ScCr2Te4(001) surface (C2/m), 12.2 Å film by HSE06 → largest spin moment on one atom 3.715 μB
Rb2VF2Br4 (I4/mmm) by TASK → largest spin moment on one atom 1.139 μB
Ba2TbSbO6(110) surface (Fm-3m), 8.9 Å film by HSE06 → largest spin moment on one atom 5.874 μB
RbMgMnCl6(100) surface (C2), 13.0 Å film by r2SCAN+rVV10 → largest spin moment on one atom 3.755 μB